At the vdW-DF-cx level, Au1 Lu1 O1 Se1 (space group #67) shows a mass density of 10.88 g/cm³ and a signed distance to the hull of all other phases (positive above) of 93 meV/atom. According to DFT (r2SCAN), LaCo9Si4 (space group I4/mcm) (remark: the magnetic order is undecided) has a highest magnetic moment on any atom of 1.66 μB, a magnetic polarization J of 0.68 T and a magnitude of the spin polarisation P at the Fermi energy of 45 %. At the DFT (PBE) level, Nb5AlSn2 (space group I4/mcm) shows a mass density of 8.11 g/cm³, a signed distance to the hull of all other phases (positive above) of -22 meV/atom, a cohesive energy (E_coh) of 5.82 eV per atom and a density of states at the Fermi level of 0.62 per eV per atom. According to DFT (r2SCAN), Ge2 Ta1 (space group #139) has a bulk elastic modulus of 162 GPa. According to hybrid DFT (HSE06), Bi2 Hg1 Se4 (space group #12) has a calculated E_g of 1.23 eV. At the r2SCAN+rVV10 level, Ga2 Gd1 Pt1 Zn2 (space group #63) shows a mass density of 9.77 g/cm³, a cohesive energy (E_coh) of 3.93 eV per atom and a density of states at the Fermi level of 0.316 per eV per atom. According to DFT (r2SCAN), Co4 Fe1 Ge2 Mn1 (space group #123) has a highest magnetic moment on any atom of 3.31 μB, a magnetic polarization J of 1.39 T, a magnitude of the spin polarisation P at the Fermi energy of 100 % and a magnetic energy difference ΔE = E_other − E_FM (lowest-energy other order) of 136 meV per magnetic atom. At the r2SCAN+rVV10 level, Cs3Ag4Te6 (space group P4/mmm) (no spin) shows a volume of 33.8 A^3/atom. At the DFT (PBE) level, Co2 Tc1 Ti1 (space group #225) shows a formation energy per atom of -0.11 eV per atom. At the DFT (PBE) level, Mo3 Si4 Y2 (space group #14) shows a mass density of 6.31 g/cm³, a signed distance to the hull of all other phases (positive above) of 5 meV/atom, a cohesive energy (E_coh) of 5.73 eV per atom and a density of states at the Fermi level of 0.40 per eV per atom. According to DFT (PBE), Hg5 Na13 (space group #87) has a formation energy per atom of -0.17 eV per atom. According to DFT (r2SCAN), Cs5Rb2Ni2F11 (space group I4mm) has a volume of 20.1 A^3/atom. According to r2SCAN+rVV10, F1 O2 Ta1 (space group #63) has a mass density of 7.74 g/cm³, a signed distance to the hull of all other phases (positive above) of 62 meV/atom and a cohesive energy (E_coh) of 6.94 eV per atom. At the DFT (r2SCAN) level, Be1 Eu1 O4 Si1 (space group #82) shows a highest magnetic moment on any atom of 6.77 μB, a magnetic polarization J of 0.94 T and a magnetic energy difference ΔE = E_other − E_FM (lowest-energy other order) of 1 meV per magnetic atom. At the DFT (r2SCAN) level, Mo1 Nb1 W8 (space group #160) shows a modulus of rigidity of 144 GPa and an elastic modulus of 373 GPa. At the the Hubbard-I limit (on PBEsol, with multiplets scaled as the lanthanides' are) level, B4 Ru1 U1 (space group #65) shows a valency of the f-element ion within the Hubbard-I approximation of 4 and a Hubbard-I charge-transfer energy Δ_CT (filled bands → f shell) of 0.7 eV.